DFT results

compound & space group & system & theory & remark & result \\
\hline
A15 V$_{3}$Sb & - & - & optB88-vdW & - & D(E) averaged from about 0.2 eV below to about 0.2 eV above E$_{F}$ 0.670 states/eV per atom \\
Ga1 Mn2 Ti1 & Fm$\bar{3}$m, cubic & - & LDA & - & D(E) averaged from about 0.2 eV below to about 0.2 eV above E$_{F}$ 0.633 states/eV per atom; mean Fermi speed 1.984 10⁵ m/s; spin polarization P close to the Fermi level -79.58 %; maximum atom-resolved spin moment 1.580 μB \\
Au1 Cu4 Hf1 & F$\bar{4}$3m, cubic & - & vdW-DF-C09 & - & D(E) averaged from about 0.2 eV below to about 0.2 eV above E$_{F}$ 0.524 states/eV per atom \\
Ta4Ge3Sn & Pm & - & optB88-vdW & - & D(E) averaged from about 0.2 eV below to about 0.2 eV above E$_{F}$ 0.569 states/eV per atom \\
Fe1 Ge1 Ir1 Ti1 & I$\bar{4}$m2, tetragonal & - & AM05 & - & D(E) averaged from about 0.2 eV below to about 0.2 eV above E$_{F}$ 0.429 states/eV per atom; mean Fermi speed 4.029 10⁵ m/s \\
Pt1 Rh2 Ru1 & I$\bar{4}$m2, tetragonal & - & TM & - & D(E) averaged from about 0.2 eV below to about 0.2 eV above E$_{F}$ 1.208 states/eV per atom; mean Fermi speed 4.412 10⁵ m/s \\
Mo2 N1 & P$\bar{3}$1m, trigonal & - & LDA & doubtful & D(E) averaged from about 0.2 eV below to about 0.2 eV above E$_{F}$ 0.601 states/eV per atom \\
La1 Pt2 Sc1 & Amm2, orthorhombic & with the lattice vectors of LaYPt$_{2}$ & HSE06 & - & D(E) averaged from about 0.2 eV below to about 0.2 eV above E$_{F}$ 0.577 states/eV per atom; mean Fermi speed 4.542 10⁵ m/s \\
Ag1 Cu1 Pt1 & I4mm, tetragonal & with the lattice vectors of AuAgCu & r²SCAN+SOC & - & D(E) averaged from about 0.2 eV below to about 0.2 eV above E$_{F}$ 0.423 states/eV per atom; mean Fermi speed 7.131 10⁵ m/s \\
In1 La2 Mg1 N1 & P4/mmm, tetragonal & - & AM05 & - & D(E) averaged from about 0.2 eV below to about 0.2 eV above E$_{F}$ 0.351 states/eV per atom \\
Ce1 Ga6 Ir2 La1 & Amm2, orthorhombic & (001) biaxial strain, ε$_{∥}$ = +2%, ε$_{⊥}$ = 0 & PBEsol+SOC & - & D(E) averaged from about 0.2 eV below to about 0.2 eV above E$_{F}$ 1.374 states/eV per atom \\
Ca1 La1 Mg2 & Fm$\bar{3}$m, cubic & - & HISS & - & D(E) averaged from about 0.2 eV below to about 0.2 eV above E$_{F}$ 0.722 states/eV per atom; mean Fermi speed 4.416 10⁵ m/s \\
Ga1 Pt1 Zn2 & P6$_{3}$/mmc, hexagonal & - & BLYP & - & D(E) averaged from about 0.2 eV below to about 0.2 eV above E$_{F}$ 0.228 states/eV per atom \\
Nb1 Ti5 & Cmmm, orthorhombic & - & HSE06 & - & D(E) averaged from about 0.2 eV below to about 0.2 eV above E$_{F}$ 0.870 states/eV per atom \\
AgGeSb & P63mc & on the lattice of NaGeSb & HISS & - & D(E) averaged from about 0.2 eV below to about 0.2 eV above E$_{F}$ 0.146 states/eV per atom \\
Ag1 In1 & P2$_{1}$/m, monoclinic & - & PBEsol & - & D(E) averaged from about 0.2 eV below to about 0.2 eV above E$_{F}$ 0.305 states/eV per atom; mean Fermi speed 10.78 10⁵ m/s; polarization-averaged intraband plasma energy 7.651 eV; direction-averaged ρλ 10.45 10⁻¹⁶ Ω m² \\
Ru1 Sn2 & I4/mcm, tetragonal & ε$_{biax}$ = -2% in the (110) plane & HISS & - & D(E) averaged from about 0.2 eV below to about 0.2 eV above E$_{F}$ 0.422 states/eV per atom; E$_{strain}$ 14.69 meV per atom; avg. in-plane stress (+ = tension) -6.325 GPa \\
Au5 Pt1 & Cmmm, orthorhombic & - & r²SCAN+SOC & - & D(E) averaged from about 0.2 eV below to about 0.2 eV above E$_{F}$ 0.320 states/eV per atom \\
TaNbNi2 & P4/mmm & on the lattice of TaNbRu2 & rSCAN & - & D(E) averaged from about 0.2 eV below to about 0.2 eV above E$_{F}$ 1.337 states/eV per atom; mean Fermi speed 2.540 10⁵ m/s \\
ZrCuAl5 & P4/mmm & - & PBEsol+SOC & - & D(E) averaged from about 0.2 eV below to about 0.2 eV above E$_{F}$ 0.523 states/eV per atom \\
C1 Sc1 Zr3 & Pm$\bar{3}$m, cubic & with the lattice vectors of ScZr$_{3}$O & PBEsol & doubtful & D(E) averaged from about 0.2 eV below to about 0.2 eV above E$_{F}$ 0.930 states/eV per atom \\
Al1 Mn1 Os1 & P4/nmm, tetragonal & uniaxial [100] strain of -2% & MS2 & - & D(E) averaged from about 0.2 eV below to about 0.2 eV above E$_{F}$ 0.724 states/eV per atom \\
Al5 Ni1 Y1 & P4/mmm, tetragonal & - & r2SCAN & - & D(E) averaged from about 0.2 eV below to about 0.2 eV above E$_{F}$ 0.303 states/eV per atom \\
TaAuNi2 & I4/mmm & - & PBEsol & - & D(E) averaged from about 0.2 eV below to about 0.2 eV above E$_{F}$ 1.026 states/eV per atom; mean Fermi speed 1.844 10⁵ m/s; G$_{Hill}$ 68.58 GPa; Young's modulus (Voigt–Reuss–Hill average) 187.4 GPa; elastic constant C$_{11}$ 309.1 GPa; elastic constant C$_{12}$ 192.7 GPa \\
ScAuGe & P63mc & +1% uniaxial strain along [11-20], other dimensions held & MS-PBEl & - & D(E) averaged from about 0.2 eV below to about 0.2 eV above E$_{F}$ 0.288 states/eV per atom \\
Cd1 Hg2 Mn2 O5 & R3m, rhombohedral & with the lattice vectors of CdHg$_{2}$Zn$_{2}$O$_{5}$ & r²SCAN+rVV10 & - & D(E) averaged from about 0.2 eV below to about 0.2 eV above E$_{F}$ 0.183 states/eV per atom; spin polarization P close to the Fermi level 57.07 %; maximum atom-resolved spin moment 3.957 μB \\
Al2 N1 P1 & P$\bar{4}$m2, tetragonal & uniaxial [100] strain of -1.6% & LDA & doubtful: the average over energy may be far from the value at the Fermi level itself, and can even change the other way & D(E) averaged from about 0.2 eV below to about 0.2 eV above E$_{F}$ 0.131 states/eV per atom \\
A15 Ta$_{3}$Sn & - & uniaxial [111] strain of -1.5% & LDA & - & D(E) averaged from about 0.2 eV below to about 0.2 eV above E$_{F}$ 1.105 states/eV per atom \\
K1 Mn1 Te2 & I$\bar{4}$m2, tetragonal & - & LDA & - & D(E) averaged from about 0.2 eV below to about 0.2 eV above E$_{F}$ 0.430 states/eV per atom; mean Fermi speed 3.760 10⁵ m/s; spin polarization P close to the Fermi level 81.96 %; maximum atom-resolved spin moment 3.703 μB \\
As1 Ga2 In1 Sb2 & P3m1, trigonal & ε$_{biax}$ = -4.5% in the (10$\bar{1}$0) plane & rSCAN & - & D(E) averaged from about 0.2 eV below to about 0.2 eV above E$_{F}$ 0.051 states/eV per atom \\
Hg2SnSiAs4 & I-42m & - & r²SCAN+SOC & - & D(E) averaged from about 0.2 eV below to about 0.2 eV above E$_{F}$ 0.068 states/eV per atom \\
As1 Cu1 S1 & P$\bar{3}$m1, trigonal & ε$_{biax}$ = -2.4% in the (10$\bar{1}$0) plane & WC & - & D(E) averaged from about 0.2 eV below to about 0.2 eV above E$_{F}$ 0.258 states/eV per atom \\